formula, space group, case, theory, computed E_g^dir [eV]
Cs2HgClBr3, Immm, -, PBEsol, 2.144
(11-20)-oriented Cs₂K₂HgSb₂ surface, R-3m, 12.2 Å thick film, HISS, 1.248
BeHgS2, Pmn21, -, HISS, 2.542
SrAc2S2H4, I4/mmm, "(100) surface, 6.2 Å film", HSEsol, 1.446
(1 0 0)-oriented Al₃As₂Sb surface, Pmn2₁, 12.4 Å thick film, PBEsol, 0.952
HgZn2S2Se, R3m, "(11-20) surface, 9.8 Å film", r2SCAN, 1.563
(1 0 1)-oriented Ra₂TeH₂ surface, I4/mmm, 12.7 Å thick film, HSE06, 2.157
UO₂F₂ (uranium difluoride dioxide), R-3m, -, TASK, 2.908